DFT-r2SCAN predicts that orthorhombic Pt$_{5}$ZrHf$_{2}$Sc$_{2}$ [Cmcm] has a formation energy per atom of -1.24 eV/atom.
DFT-r2SCAN gives LiEuCu2P2 [P-3m1] a net magnetization of 0.00 μB per atom.